Calculated properties

Within r2SCAN, tetragonal YAu2Zn4 (P4_2/mnm) is found to have a reflectance at 450 nm of 63 %, a reflectance at 550 nm of 62 %, a reflectance at 633 nm of 64 % and a reflectance at 650 nm of 64 %. tetragonal Pd7P2Te (I4/mmm) was studied in r2SCAN, where its reflectance at 450 nm equals 45 %, its reflectance at 550 nm equals 46 %, its reflectance at 633 nm equals 50 % and its reflectance at 650 nm equals 52 %. Within r2SCAN, tetragonal NiRh2ZnC (P4/mmm) is found to have a reflectance at 450 nm of 51 %, a reflectance at 550 nm of 59 %, a reflectance at 633 nm of 60 % and a reflectance at 650 nm of 61 %. Within r2SCAN, VFePt2 (P4/mmm) is found to have a reflectance at 450 nm of 61 %, a reflectance at 550 nm of 63 %, a reflectance at 633 nm of 64 % and a reflectance at 650 nm of 64 %. Within r2SCAN, Ho2Mo2C3 (C2/m) is found to have a reflectance at 450 nm of 37 %, a reflectance at 550 nm of 45 %, a reflectance at 633 nm of 50 % and a reflectance at 650 nm of 50 %. Within r2SCAN, orthorhombic Y3Mg2Ir2PdZn (Amm2) is found to have a reflectance at 450 nm of 55 %, a reflectance at 550 nm of 54 %, a reflectance at 633 nm of 60 % and a reflectance at 650 nm of 62 %. Within r2SCAN, Y4AgZn3 (P4/mmm) is found to have a reflectance at 450 nm of 45 %, a reflectance at 550 nm of 47 %, a reflectance at 633 nm of 50 % and a reflectance at 650 nm of 50 %. Sr2AgSb2 (C2/m) was studied in r2SCAN+rVV10, where its reflectance at 450 nm equals 42 %, its reflectance at 550 nm equals 45 %, its reflectance at 633 nm equals 44 % and its reflectance at 650 nm equals 43 %. rhombohedral Sr3Pt8Ga (R3m) was studied in r2SCAN, where its reflectance at 450 nm equals 52 %, its reflectance at 550 nm equals 56 %, its reflectance at 633 nm equals 55 % and its reflectance at 650 nm equals 55 %. Within r2SCAN, monoclinic Pd5Se2 (C2/c) is found to have a reflectance at 450 nm of 45 %, a reflectance at 550 nm of 48 %, a reflectance at 633 nm of 53 % and a reflectance at 650 nm of 54 %. Within r2SCAN, tetragonal W3Mo4 (I4/mmm) is found to have a reflectance at 450 nm of 57 %, a reflectance at 550 nm of 57 %, a reflectance at 633 nm of 58 % and a reflectance at 650 nm of 58 %. Within r2SCAN+rVV10, Ba2GaSb2 (Ibam) is found to have a reflectance at 450 nm of 38 %, a reflectance at 550 nm of 37 %, a reflectance at 633 nm of 36 % and a reflectance at 650 nm of 35 %.